r2SCAN gives SrZnGe (space group P63/mmc) a Vzz(Sr) of -0.97 ×10²¹ V/m², a Sr-site field-gradient asymmetry parameter of 0.00, an absolute value of eQV_zz/h at the strontium nucleus of 7.17 MHz, a highest nuclear quadrupole resonance frequency of strontium of 1.20 MHz, a Vzz(Zn) of 11.2 ×10²¹ V/m² and a Zn-site field-gradient asymmetry parameter of 0.00.
HSE06 predicts that NiSnTeO6 (space group P-31c) has a largest unsigned sphere-projected magnetic moment among nickel sites of 1.77 μB.
r²SCAN+rVV10 predicts that CdAt2 (space group P-3m1) has a mh (∥ ab) of 0.53 m₀ and a mh* along c of 1.9 m₀.
r2SCAN gives AgSc2Zr2 (space group I4/mmm, No. 139) a PDOS(EF) of scandium 3d orbitals per eV per atom of Sc of 1.38, a PDOS(EF) of zirconium 4d orbitals per eV per atom of Zr of 1.45 and a PDOS(EF) of silver 4d orbitals per eV per atom of Ag of 0.051.